## trigonal Ba3SrTaNbO9 (P3m1, #156)
DFT-PBEsol results
average high-frequency dielectric constant: 4.517
polarization-averaged long-wavelength refractive index: 2.125
n_e − n_o: -0.093

## monoclinic Mg2La2N2SO (Pm, #6)
vdW-DF2 results
remark: doubtful
m_h* (harmonic average over directions): 1.662 m₀

## monoclinic Sb8Te3 (C2/m, #12)
HSE06+D3(BJ) results
electronic DOS in a window of about ±0.4 eV centered on the Fermi energy: 0.117 states/eV per atom

## tetragonal La2Mn3RhP4 (P-4m2, #115), neutral phosphorus vacancy (VP) (next to 4 Mn), pure-element reservoirs, 30-atom supercell
MACE-MPA-0 (machine-learned potential) results
E_f: 3.33 eV